Calculated properties

Calculations on InGaPBi (Cc, monoclinic) with MACE-MPA-0 (machine-learned potential) yield a volume of 29.0 Å³ per atom.
With LDA, we obtain for NbAs (niobium arsenide) (P$\bar{6}$m2, hexagonal) a resistivity times mean free path, ρλ (in the basal plane) of 62.05 10⁻¹⁶ Ω m² and a resistivity times mean free path, ρλ (along c) of 34.90 10⁻¹⁶ Ω m².
Calculations on Ca$_2$CoPtN (P4/mmm, tetragonal) with PBEsol yield a lowest optical phonon at the zone centre (negative if imaginary) of 36.03 cm⁻¹.
Calculations on WC$_2$ (R$\bar{3}$m, rhombohedral) with RPA@r2SCAN yield a formation energy of 1.22 eV per atom.
Calculations on Cu$_2$AsTe (P$\bar{6}$m2, hexagonal) (in the unit cell of Pd$_2$AsTe) with PBEsol+DMFT yield a largest lasting moment of a d shell in the paramagnet of 0.004 μB, a largest instantaneous moment of a d shell of 0.389 μB and a mass enhancement of the quasiparticles of 1.003.
Calculations on Mg$_2$Zn$_3$O$_5$ (R3m, rhombohedral) with MACE-MPA-0 (machine-learned potential) (remark: without LO-TO splitting) yield a highest zone-center phonon frequency of 563 cm⁻¹.
Calculations on V$_3$S$_3$SeTe$_2$ (Cm, monoclinic) (in the unit cell of Mo$_3$S$_3$SeTe$_2$) with rVV10 yield a net magnetic moment of 0.29 μB per atom.
Calculations on SnSi2Ge3 (I-4m2) (-2% uniaxial strain along [001]) with PBEsol on HSE06 bands with spin–orbit coupling yield an electron mobility at 300 K (mean over directions) of 561.8 cm²/(V s), an electron mobility at 300 K (along the stress) of 27.25 cm²/(V s), an electron mobility at 300 K (across the stress, on average) of 829.1 cm²/(V s), a hole mobility at 300 K (mean over directions) of 1559 cm²/(V s), a hole mobility at 300 K (along the stress) of 1619 cm²/(V s) and a hole mobility at 300 K (across the stress, on average) of 1529 cm²/(V s).
With GAM, we obtain for Na2SiN2 (C2/m) (remark: doubtful) a mean electronic relative permittivity of 3.912 and a long-wavelength refractive index (mean over directions) of 1.978.
Calculations on NaHS (sodium hydrosulfide) (C2, monoclinic) with HSEsol yield a theoretical band gap of 4.14 eV.
With BEEF-vdW, we obtain for GeSi$_6$C (R3m, rhombohedral) (+2.4% [1$\bar{1}$00] uniaxial strain) a volume of 18.7 Å³ per atom.
With PBEsol+D3, we obtain for Ga$_5$P$_4$Sb (Imm2, orthorhombic) a volume of 21.7 Å³ per atom.
Calculations on Hf$_2$TeSe$_3$ (Cm, monoclinic) with rVV10 yield a formation energy of -1.14 eV per atom.
With PBEsol, we obtain for AgGaSe$_2$O$_8$ (C2/m, monoclinic) (under biaxial strain of -3% in the (001) plane) an energy relative to the unstrained cell of 10.13 meV/atom and a mean in-plane stress, positive in tension of -4.132 GPa.
Calculations on LaCoAs (I4$_1$md, tetragonal) (in the unit cell of LaRhAs) with PBEsol (remark: without LO-TO splitting) yield a highest zone-center phonon frequency of 210 cm⁻¹.
Calculations on SrB$_2$PtO$_6$ (R$\bar{3}$, rhombohedral) with r2SCAN yield a volume of 11.5 Å³ per atom.